Computed values

Calculations on the etch step (*O)3SiF + NH3(g) → (*O)2SiF(NH2) + *OH (NH3 breaking the Si-O back bond) on amorphous SiO2 with 4.1 OH per nm² (at the Si that starts bonded to F at 1.58, O at 1.60, O at 1.61 and O at 1.63 Å, whose 1.61 Å bond breaks, 1.45 nm² cell) with r2SCAN+rVV10 (remark: one patch of a glass that a learned potential made; one site of one small amorphous model; the reference surface relaxed to a lower form; the surface is metastable, as it has a lower form; charges from the smooth valence density) yield a Σq_Bader (gas-derived atoms, products adsorbed) of -0.02 e.